crystal  space group  system  method  remark  result
Zn2AgGa  P4/mmm  -  PET-OMat-S (machine-learned potential)  -  frequency of the lowest Γ-point optical mode (negative values denote imaginary frequencies) 45.00 cm-1
ordered MgNi2As0.5P1.5  Amm2  [100]–[001] shear strain: +1.8%  r2SCAN  without LO-TO splitting  highest phonon wavenumber at q = 0 (without LO–TO splitting) 481 cm-1